Simulation summary

SrFeF$_{4}$ [C2/c] was studied in HSE06, where its max. abs. magnetic moment per Fe atom (within atomic spheres) equals 3.45 μB.
Within r2SCAN, Mg$_{2}$Rh$_{3}$Sn$_{2}$ [R$\bar{3}$m] is found to have an enthalpy of formation of -0.5 eV per atom.
Within r2SCAN, Sc2NiAs2 [P63mc] is found to have an ε$_{1}$ at 633 nm of 6.7 and an optical dielectric constant (imaginary part, 633 nm) of 15.
RbAg2CuSe2 [Pnnm] was studied in HSE06, where its theoretical band-gap energy equals 1.4 eV.
Within r2SCAN, La$_{2}$Ni$_{3}$CuSn$_{4}$ [P$\bar{4}$m2] is found to have an unscreened Drude plasma energy of 4.56 eV, a lowest principal unscreened plasma frequency of 4.09 eV, an energy of the lowest plasmon mode of 13.84 eV, a solar absorptance α$_{s}$ (opaque) of 46 %, a T$_{lum}$ (film thickness 10 nm) of 34 % and a hyperbolic window width of 0.00 eV.
Cs$_{3}$Na$_{2}$ScF$_{9}$ [P$\bar{3}$m1] was studied in r2SCAN, where its magnetic moment per atom equals 0.1 μ_B/atom.
Within HSE06, C$_{13}$H$_{9}$BrOS [P2$_{1}$] is found to have a theoretical lowest direct bandgap of 3.25 eV and a theoretical band gap with SOC of 2.93 eV.
Ba3Mg3Zn8 [Immm] was studied in r2SCAN, where its ε$_{2}$ at 3 eV excluding the intraband (Drude) term equals 9.5 and its ε$_{2}$ at 5 eV excluding the intraband (Drude) term equals 3.2.